Formula	Symmetry	Case	experiment	Theory	Remark	Result
Sr3Mg2P4	C2/m	-1% biaxial strain in the (100) plane	-	DFT (r2SCAN)	-	volume per atom 24.1 Å³ per atom
AuGe$_{4}$	Ccce	biaxially strained by +2.4% in the (010) plane	-	optB88-vdW	-	DOS within ~0.2 eV of E$_{F}$ 0.398 states/eV per atom
Ba2PtCu	R3m	-	-	DFT-PBEsol	-	formation energy per atom -0.41 eV per atom
PbGe3Te4	R3m	at 1 GPa	-	PBEsol0	-	calculated smallest direct gap 1.711 eV; median of the energy distribution of optical transitions 3.199 eV
ordered PbS$_{0.75}$Te$_{0.25}$	C2/m	ε_[100] = +1.5%, uniaxial	-	hybrid DFT (HSE06)	-	largest Te–ligand distance in the first coordination shell 3.201 Å; average transverse strain -0.502 %
H$_{4}$NI phase III	-	-	a = 4.315 Å (tetragonal CsCl type, below -42 C); H4NI (Fm-3m): density 2.56 g/cm³ (288 to 298 K)	rev-vdW-DF2	-	lattice constant a 6.078 Å; mass density 2.995 g/cm3; average nearest-neighbour interatomic distance 1.304 Å
ZnRb$_{2}$S$_{2}$	Ibam	-	-	MGGAC	-	calculated VBM–CBM gap 3.81 eV
Bi$_{2}$FeTa$_{6}$	P-62m	-	-	DFT-PBEsol	-	mass density 15.63 g/cm3; average nearest-neighbour interatomic distance 2.673 Å; lattice constant a 7.470 Å; unit-cell edge length c 3.429 Å; ⟨d⟩ from the Bi site to its 9 NNs 2.913 Å
Al$_{2}$Ba$_{3}$Ge$_{2}$	Immm	-	-	DFT (LDA)	-	volume per atom 29.7 Å³ per atom
Sc4Te3Se	Cmmm	+1.2% uniaxial strain along [100]	-	DFT (r2SCAN)	-	volume per atom 24.4 Å³ per atom
Cd2Pb3SnS6	P3m1	-	-	hybrid DFT (HSE06)	-	calculated VBM–CBM gap 0.76 eV
WCu$_{2}$MgN$_{4}$	I-42m	-	-	DFT-PBEsol	-	volume per atom 11.8 Å³ per atom
ZnCdGeO$_{4}$	P2/m	-	-	DFT (r2SCAN)	-	mass density 6.948 g/cm3; average nearest-neighbour interatomic distance 1.970 Å; lattice constant a 5.265 Å; lattice parameter b 2.947 Å; unit-cell edge length c 9.689 Å; interaxial angle β in the conventional cell 91.58 deg
Al$_{5}$AuMoTa	Pmm2	biaxially strained by +0.5% in the (100) plane	-	DFT (r2SCAN)	-	largest Al–ligand distance in the first coordination shell 3.036 Å; ε$_{⊥}$ (normal to the (100) plane) -0.473 %
AlO	Imm2	biaxially strained by -3% in the (010) plane	-	vdW-DF2	-	volume per atom 15.0 Å³ per atom
Co$_{4}$Fe$_{3}$Ge	P4/mmm	-	-	DFT-PBEsol	-	calculated VBM–CBM gap 0.00 eV
Nb2SSeTe2	P3m1	P3m1 site ordering, fraction of unlike pairs = 10%	-	r2SCAN+rVV10	-	DOS within ~0.4 eV of E$_{F}$ 0.678 states/eV per atom; energy per atom referenced to the P3m1-ordered phase with 0% unlike pairs -3.526 meV atom⁻¹
C$_{12}$H$_{10}$Br$_{2}$ZnN$_{2}$O$_{4}$	P-1	-	-	rVV10	without LO-TO splitting	ω$_{max}$(Γ) 3125 1/cm
PtReS$_{3}$Se	P3m1	-	-	r2SCAN+rVV10	-	volume per atom 19.1 Å³ per atom
Cd$_{4}$Mg$_{4}$S$_{7}$Se	P3m1	-	-	DFT (r2SCAN)	-	electron band mass 0.22 m_0
Pb$_{2}$Ge$_{3}$O$_{8}$	C2/m	-	-	DFT (r2SCAN)	-	⟨d⟩ from the Ge site to its 6 NNs 1.912 Å
GaLa$_{2}$Te	R-3m	-	-	SevenNet-l3i5 (machine-learned potential)	doubtful: it relaxed to a cell whose proportions differ from the given one's by over 8%	volume per atom 33.5 Å³ per atom
ordered Zn$_{0.2}$Cd$_{0.8}$Se	I-4	-	-	DFT-PBEsol	-	Debye temperature from elastic constants 197.4 K
Cr$_{11}$Si$_{5}$	Pm-3m	-	-	DFT (r2SCAN)	doubtful	volume per atom 11.9 Å³ per atom